Computed values

compound & symmetry & case & theory & remark & result \\
\hline
Ba$_3$In$_2$Bi$_4$ & C2/m, No. 12 & - & TM & - & density of states within about 0.4 eV of the Fermi level 0.272 states/eV per atom \\
BaTiF6 & R-3m & (11-20) surface, 3.7 Å film & r2SCAN & - & ionization potential 9.37 eV \\
Ta$_2$Si & I4/mcm, No. 140 & point defect $\mathrm{In_{Si}}$, 1 in 8 & BEEF-vdW & - & density of states within about 0.4 eV of the Fermi level 0.613 states/eV per atom \\
Ti$_4$Nb$_2$Ni$_9$ & Cm, No. 8 & - & r2SCAN & - & volume 12.8 Å³ per atom \\
Zr$_3$IrCoNiAl$_3$ & P3, No. 143 & - & r²SCAN+SOC & - & density of states within about 0.4 eV of the Fermi level 0.510 states/eV per atom \\
Sr2CoWO6 & I4/m & (100) surface, 11.0 Å film & r2SCAN & not the ground state & net moment 0.30 μB per atom \\
BaIrGaO$_6$(11$\bar{2}$0) & P312, No. 149 & 10.4 Å film & PBEsol & - & ionization potential 5.65 eV \\
Cu$_2$SiTe$_3$(100) & Imm2, No. 44 & 8.4 Å film & PBEsol & - & calculated band gap 0.00 eV \\